DFT results

Task: estimate the r2SCAN meta-GGA result for a random solid solution of W3.75V1.25Si3 (space group I4/mcm, no. 140).
Answer: alloy mixing energy E_mix -33.7 meV atom⁻¹, regular-solution interaction parameter -0.288 eV per shared site, density ρ 12.48 g/cm³ and departure of the cell volume from Vegard's law (positive if larger) 0.1 %